wurtzite carborundum, (10-10)-oriented surface, film thickness: 8.0 Å, termination: H by PBEsol => surface energy relative to the bulk and H2 molecules -0.003 J/m²
germanium (Ge), (111)-oriented surface, film thickness: 13.1 Å, termination: H by WC (remark: doubtful: it includes the strain energy of another functional's geometry) => surface energy relative to the bulk and H2 molecules 0.337 J/m²
SiGe (Iba2), (100)-oriented surface, film thickness: 10.2 Å, termination: H by SevenNet-l3i5 (machine-learned potential) => surface energy relative to the bulk and H2 molecules 0.217 J/m²